Calculated properties

Formula; Symmetry; Method; DOS within ~0.4 eV of EF [states/eV per atom]
Ni6InPdSn3Sb; Pmm2; DFT-LDA; 0.565